Pt₂Si₂Sm (P4/nmm, #129) by r2SCAN meta-GGA → shear modulus 51 GPa, Young's modulus E 138 GPa
MnP-type PtSi by r2SCAN meta-GGA → shear modulus 76 GPa, Young's modulus E 202 GPa
F₆K₂Ti (P3̄m1, #164) by r2SCAN+rVV10 → shear modulus 20 GPa, Young's modulus E 52 GPa